DFT results

Crystal, Space group, Case, Functional, Remark, Result
YNi₂Cu₄ (101) surface, I4/mmm, 7.6 Å thick, HSE06, doubtful: it includes the strain energy of another functional's geometry, surface energy 1.61 J/m2
SrNi4Sn2, -, "(101) film, about 8 Å thick, with Pd for the outermost Ni", HSE06, -, density of states within about 0.2 eV of the Fermi level 0.389 states/eV per atom
Ag3SbS2Se2, C2, -, HSE06, -, calculated gap between filled and empty levels 0.884 eV
Sn5PbO8, P-1, -, HSE06, doubtful: it includes the strain energy of another functional's geometry, formation energy -1.28 eV/atom
Ti₃Ta₂C₄ (001) surface, C2/m, 13.0 Å thick, r2SCAN+SOC, -, density of states within about 0.2 eV of the Fermi level 0.445 states/eV per atom
HfZrSn (101̄0) surface, P6̄2m, 6.7 Å thick, PET-OMat-S (machine-learned potential), -, surface energy 1.63 J/m2
SrCuInSe₃ (010) surface, P2₁/m, 6.1 Å thick, PBEsol, -, surface energy 0.58 J/m2
delafossite silver aluminium oxide, R3̄m, "Ru on the Ag site, 1 out of 7", r2SCAN, -, lattice constant a 2.877 Å; lattice constant c 18.39 Å; mean distance from the doped site to its 2 nearest neighbours 2.031 Å; change in volume per atom -0.190 %
Y₂Pt₆Al, -, "(001) slab, approximately 12 Å thick, indexed in the ordered unit cell, with Cu on the outermost Pt sites", HSE06, -, calculated band gap 0.00 eV
Ru2Ni3Cu2, R3m, -, MACE-MPA-0 (machine-learned potential), -, elastic constant C44 78.89 GPa; Poisson's ratio (Hill average) 0.295; longitudinal speed of sound in a polycrystal 5.720 km/s; transverse speed of sound in a polycrystal 3.085 km/s; elastic Debye temperature 444.1 K
tetragonal CsAgCl₂ (100) surface, -, 7.4 Å thick, HSEsol, doubtful: it includes the strain energy of another functional's geometry, surface energy 0.20 J/m2
Ta₃Ge₂ (100) surface, P4/mbm, 10.2 Å thick, HSE03, -, calculated band gap 0.00 eV
CoNi₄Cu₅ (100) surface, C2/m, 12.4 Å thick, WC, -, density of states within about 0.2 eV of the Fermi level 1.039 states/eV per atom; spin polarisation near the Fermi level -66.22 %; largest spin moment on one atom 1.728 μB
TaW2Mo8, C2/m, "(001) surface, 5.9 Å film", PBEsol, -, surface energy 3.69 J/m2
Hf₅TaC₄N₂, P3̄m1, "Zr on the Hf site (site 3 of 3), 1 out of 15", HSE06, -, density of states within about 0.4 eV of the Fermi level 0.152 states/eV per atom
NbMn₄In, F4̄3m, -, r2SCAN, -, lattice constant a 7.408 Å